| compound | symmetry | system | method | remark | result |
|---|---|---|---|---|---|
| wurtzite AlN | - | Au incorporated on the Al sublattice, charge q = 0, 2S = 2, n_def = 1×10²⁰ cm⁻³ | r2SCAN + T-matrix and Boltzmann transport | this method missed its lab check; leaves out scattering by the defect's spin or reorientation; rough, as its electronic state depends on the k-points | in-plane (⊥ c) lattice thermal conductivity at 300 K 88.2 W/m-K; phonon thermal conductivity parallel to the c-axis at T = 300 K 105 W/m-K |
| near-interfacial K_i defect in the SiO2-on-Si(001) structure (model #2) | - | 0.4 Å into the amorphous SiO2 from interface 1, bonded to 6 O at charge +1, Fermi level at the VBM of Si, against bcc K | HISS | one site in one model; a hybrid's energy for a metal is a doubtful reference; not checked against measurements | defect formation energy in charge state +1 -2.36 eV |
| Pca2₁ Hf0.5Zr0.5O2 with Ga on 6.25% and P on 6.25% of the cation sites | - | zero stress, single Hf14Zr14Ga2P2O64 SQS, single domain, axis 1 ∥ long axis, axis 3 ∥ P (fluorite reference) | PBEsol | not checked against measurements | elastic constant C11 293 GPa; elastic constant C22 313 GPa; elastic constant C33 321 GPa; elastic constant C23 128 GPa; elastic constant C13 109 GPa; elastic constant C12 114 GPa |
| near-interface N vacancy complexed with 2 H atoms at Si3N4/Si(001) | - | in the amorphous Si3N4, 0.3 Å away from interface 1 | HSE06 | one site in one model; the defect moves or rebonds away from this site; not checked against measurements | binding energy (positive if bound) relative to 2 separate atoms of interstitial H 4.3 Å into the amorphous Si3N4 (Fermi level at mid-gap of Si) 3.02 eV; binding energy (positive if bound) relative to 2 separate atoms of interstitial H 4.3 Å into the amorphous Si3N4 (Fermi level at the CBM of Si) 3.19 eV |
| thermal ALD of Rh on Rh(111) from [RhCl(PF3)2]2, then chd | - | doses: 10 Pa for 2 s then 100 Pa for 10 s, with 5 s purges, chd: 1,3-cyclohexadiene | a mean-field microkinetic model on r2SCAN+rVV10//rev-vdW-DF2 (worse than guessing on published processes) | this model missed its lab check; the slab's lower magnetic state isn't used; no growth of Rh, with solid C favoured; that may be false, as this functional puts deposition too far uphill | net growth per cycle of rhodium at a deposition temperature of 300 °C 0.023 atoms/nm² |
| RhSi | Pnma, no. 62 | vacancy-assisted Au migration, at a Si lattice site with a paired Si vacancy, cell axes ordered b < a < c, rich limits bounded by the pure elements or by spontaneously forming vacancies, no competing compounds included | RPBE on r2SCAN geometries | the same calculation in r2SCAN missed its lab check; diffusion in real samples may be far faster | activation energy of diffusion with equilibrium vacancies, Rh-rich 1.47 eV; activation energy of diffusion with equilibrium vacancies, Si-rich 3.05 eV |
| the aqueous cleavage of the Sn-O bond of Sn(OH)3-OSn(OH)3 (a cluster model of SnO2) by acid hydrolysis with H3O⁺ | - | 6 further explicit waters, etchant at 1 mol/L, hydrolysis | ωB97M-V/SMD//B3LYP-D4 | this method missed its lab check; the change with temperature is unreliable; the metal has fewer neighbors than in many solids, so may react far more easily than its film; the metal may hold too few waters; ωB97M-V's barriers on metals are below measured ones; forms with a further bridge, which can be much lower, were left out | ΔG‡(80 °C, largest rise from reactants or any earlier minimum) 63.1 kJ mol⁻¹; log10 of the reaction rate per bond in 1/s from the Eyring equation at 80 °C with 1 M etchant 3.5; ΔG‡(160 °C, largest rise from reactants or any earlier minimum) 64.6 kJ mol⁻¹; log10 of the reaction rate per bond in 1/s from the Eyring equation at 160 °C with 1 M etchant 5.2 |
| RuO4 on Ge(100)(2×1) with a single OH and a single H on each dimer, the OH groups aligned on one side of the row | - | adsorbed without dissociation, 0.78/nm² | r2SCAN+rVV10 | the gap nearly closes, so it's sensitive to the cell and method; at best metastable, as a reacted form is lower in r2SCAN+rVV10 | shortest interfacial Ru-O bond, adsorbate Ru to substrate O 2.79 angstrom; shortest O-H···O hydrogen bond length, from surface H to acceptor O 1.91 angstrom; largest Ru-O bond length change, adsorbed minus free molecule 0.031 angstrom |
| L1₂ Al3Sc Σ3 (112)[1-10] symmetric tilt grain boundary with Cu replacing Sc | - | solute coverage of 1.22 nm⁻² | r2SCAN + Landauer transport | this method missed its lab check on pure metals' clean boundaries; the solute changed the boundary's structure; may not be converged | increase in resistance-area product over the clean boundary -0.080 fΩ m²; specific resistance 1.70 fΩ m²; mean probability of electron backscattering at the interface 48.9 %; Landauer conductance per unit area 0.2871 ×10¹⁵ S/m² |
| P42/nmc tetragonal Hf0.5Zr0.5O2 containing 6.25% aluminum and 6.25% tantalum on the metal sites | - | on a (001) polar-phase template at 0% epitaxial strain, in its own energetically favored orientation, one Hf14Zr14Al2Ta2O64 quasirandom configuration | LDA | not checked against measurements; the tetragonal cell is distorted, and is tetragonal only on average | calculated band gap (counting any defect levels) 3.74 eV |
| reaction NH* + O* → OH* + N* on Si-terminated CoSi2(111) precovered with 9.9 N per nm² | - | cell cross-section 1.12 nm^2 | rev-vdW-DF2 | not checked against measurements; the surface itself rearranges; the layer rearranges into a higher form than its reference, and a lower one may exist; an adsorbed state may be short-lived; may include a further rebuilding of the surface | energy of reaction with all species adsorbed separately -0.36 eV |
| a Ge dangling bond (backed by two Si and one Ge) near the interface of SiO2 on relaxed Si0.25Ge0.75(001) | - | 0.9 Å into the Si0.25Ge0.75 from interface 1, total charge 0, reaction: Ge• + H2O → Ge-OH + H | LC-ωPBE + transition-state theory with a kT/h prefactor | one path at one site in one model; the released atom ends up bonded, not free; not checked against measurements | log10 k_f (k_f in s⁻¹, ZPE-corrected) at 125 °C -0.6; log10 k_f (k_f in s⁻¹, ZPE-corrected) at 400 °C 5.1 |
| hexagonal La2O3 | P-3m1 | Cr on La's site, net spin 4 μB at charge -1 and 5 μB at charge -2, in a metastable form at charge -1 | r2SCAN | one charge is never the lowest (negative U); the spin is unsure; such energies were too low in their lab check | vertical optical ionization energy, electron to the conduction band, initial charge state -2 1.68 eV |
| MgZnO2 | Pmc21, no. 26 | Ag incorporated on the Zn sublattice, ordered phase of the alloy | r2SCAN with HSE06 band edges | this method missed its lab check | upper limit of the stable charge-state range 1 e; lowest stable net charge -1 e |
| non-crystalline In–Ga–Zn oxide with [In]:[Ga]:[Zn] = 5:1:6 | - | O atom (bonded to 3 In and 1 Zn at 2.19 to 2.27 Å), no defects, quench #7 | HSE06 on r2SCAN geometries | such values missed their lab check; a learned potential made the glass | ¹⁷O NMR quadrupolar coupling parameter C_Q 3.16 MHz |
| monoclinic As2Se3 | P21/c | interstitial Ar | r2SCAN+rVV10 with HSE06 band edges | the carriers may be the host's own; a lower state may be missing | (0/2-) level relative to the valence band maximum 1.59 eV; (0/2-) level's depth below the conduction band minimum 0.40 eV |
| acetylacetone (enol) adsorbed on GaAs(100)-(2×2), ending in As-S pairs | - | adsorbed without dissociation, 0.78/nm² | RPBE-D3//r2SCAN+rVV10 | not checked against measurements | E_slab+ads − E_slab − E_ads,free -0.69 eV |
| the aqueous oxidation of the Si-H bond of SiH(SiH3)2-H (a cluster model of silicon) by HO2⁻ | - | 2 further explicit waters, etchant at 1 mol/L, multistep oxidation | ωB97M-V/SMD//B3LYP-D4 | this method missed its lab check | E_el(reactant complex) − E_el(separated reactants) -28.4 kJ mol⁻¹; electronic energy of the first transition state (Si-O bond formation) relative to the separated reactants -26.2 kJ mol⁻¹; adduct-intermediate electronic energy measured from the reactants at infinite separation -40.4 kJ mol⁻¹; electronic energy of the post-reaction complex with respect to the separated reactants -464.0 kJ mol⁻¹ |
| rutile TiO2 | P42/mnm | Al on Ti's site next to F on O's site, charge +1, spin 1/2, about C1 symmetry, nucleus: O with 2 Ti at 1.90 to 1.99 Å and 1 Al at 1.92 Å, 2.67 Å from the atom with the most spin | DD-PBE0 on HSE06 geometries | - | a_iso(¹⁷O) -5.00 MHz; anisotropic part b of the ¹⁷O hyperfine interaction (A∥ = a_iso + 2b) -5.30 MHz; spin-up minus spin-down electron count in the atom's Voronoi cell 0.030 electrons |
| (0001) face of bare rhenium | - | ordered monolayer of the amine C18H39N (R-NH2 → RNH2*, R = octadecyl) | rev-vdW-DF2 | this kind of calculation missed its lab check | grafting density giving the lowest per-molecule energy (of 3.81, 4.36 and 5.08) 3.81 molecules/nm² |
| TiSi2 | Cmcm | interstitial Rh | optB86b-vdW on r2SCAN geometries | not checked against measurements | heat of solution of Rh from bulk rhodium 0.50 eV |
| bare Ti(0001) | - | Co atom (in C6H5CoO; bonded to 6 C, and to 3 Ti of the surface) of the adsorbed product of the step CoCp(CO)2 → Co(C5H5)(CO)* + CO*, coverage 0.84 per nm² | r2SCAN+rVV10 | the product may have lower forms | minimum Co–C bond length 1.88 angstrom; distance from Co to its farthest bonded C neighbor 2.14 angstrom; minimum Co–Ti bond distance to the substrate 2.39 angstrom; longest adsorbate–surface Co–Ti bond 2.98 angstrom; height z (z = 0 at the top heavy atom of the adsorbate-free surface) 1.8 angstrom |
| β-Ga2O3 | - | Be incorporated on the Ga sublattice, fourfold-coordinated (tetrahedral) Ga site, net charge +1 | PBEsol (partly with r2SCAN force constants) + T-matrix | not checked against measurements; the defect's scattering is probably a little low; a charged defect's resonance can depend on the cell's size | lowest resonance frequency in phonon scattering from the phase shifts, including broad resonances 2.8 THz |
| the reactant complex of the gas-phase abstraction Rh(MeCp)(chd) + OH → Rh(cyclo[C(CH2)CHCHCHCH])(chd) + H2O | - | doublet; chd: 1,3-cyclohexadiene | r2SCAN-D4//ωB97X-D3(BJ) | not checked against measurements | enthalpy change from the free reactants at 298 K -98.8 kJ mol⁻¹ |
| Zr-site co-substituted BaZrO3 perovskite (1 Al + 1 Nb, 8-f.u. cell) | - | most stable configuration found, fully relaxed, P4/m symmetry, pseudocubic a ≤ b ≤ c | LDA | the same calculation in PBEsol on the r2SCAN+rVV10 structure missed its lab check; its symmetry isn't settled | electronic dielectric constant along a 4.99; optical dielectric constant along the b axis 4.99; ε_∞ along c 5.00 |
| WSi2 | I4/mmm, no. 139 | bound H–vacancy pair, with the vacancy on the W site,, H coordinated by 1 Si | r2SCAN | - | Bader charge on H -0.65 e; Bader atomic volume of hydrogen 6.1 Å3 |
| a-InGaO (In:Ga = 1:5) | - | O atom (bonded to 3 Ga; 2.60 Å from the defect) at an O vacancy holding one H (charge -1; as H on metal; the missing O was bonded to 3 Ga; nearest metals Ga at 1.4 Å, Ga at 1.9 Å, Ga at 2.0 Å, Ga at 3.2 Å and Ga at 3.5 Å) | HSE06 on r2SCAN geometries | such values missed their lab check; a learned potential made the glass; metals trap two of the electrons, and in HSE06 such forms are almost never as stable as charge +1 | ¹⁷O NMR quadrupolar coupling parameter C_Q 4.17 MHz |
| Mg-doped AlSb (F-43m, 5.4×10²⁰ cm⁻³, 3.12% of Al sites substituted) | - | neutral dopant repeated periodically, cell clamped at the dopant-free r2SCAN+rVV10 lattice, SO coupling ignored | r2SCAN | not checked against measurements | host-core-aligned shift of the valence band maximum (VBM) with doping 0.065 eV; spectral weight retained by the valence band edge 96 %; Mg character of the VBM 0.4 %; doping-induced conduction band edge shift (aligned at the host cores) 0.044 eV; spectral weight retained by the conduction band edge 98 %; Mg-projected weight of the conduction-band edge 0.3 % |
| reaction Al(C2H5)3Cl* + TiCpCl2* → Ti(C2H5)CpCl2* + Al(C2H5)2Cl* on Al-terminated Al3Ti(110) | - | - | optB88-vdW//rev-vdW-DF2 | this method puts whole depositions too far uphill; a bond is so stretched that an adsorbate may be little more than its pieces | energy of reaction with all species adsorbed separately 0.45 eV |
| gaseous [IrCl(PF3)2]2 | - | - | PBE0-D3(BJ) | - | closest Ir-Cl separation between the central atom and its ligands 2.379 angstrom; upper end of the range of central Ir to ligand Cl distances 2.390 angstrom; coordination bond length Ir-P, central atom to ligand 2.127 angstrom; intrinsic atomic orbital partial charge on the central iridium -0.10 e; atoms-in-molecules (AIM) charge of the central Ir atom 0.10 e; distance between the two central atoms 3.029 angstrom |
| gas-phase ligand-exchange reaction WO2Cl2 + In(CH3)3 → WO2(CH3)Cl + In(CH3)2Cl | - | - | ωB97X-D3(BJ) | - | length of the new tungsten–carbon bond in the first reaction product 2.10 angstrom; Mayer bond order between the newly bonded W and C atoms in the first product 1.06; Hirshfeld partial charge on the W atom of the first product 0.79 e; In-Cl distance (new bond, second product) 2.36 angstrom; MBO(In–Cl) for the new bond in the second product 0.92; Hirshfeld partial charge q(In) in the second product 0.62 e |
| formation of Sc(OH)2(NH2)(H2O) and ScCl2(OH)(H2O) from H2O and Sc(OH)2(NHScCl2(H2O))(H2O) in aqueous solution | - | undissociated species, c = 1 mol/L, pure H2O as implicit solvent only | ωB97M-V/SMD//B3LYP-D4 | checked against only a few measurements | ΔG at 25 °C -47.9 kJ mol⁻¹; reaction electronic energy -17.2 kJ mol⁻¹ |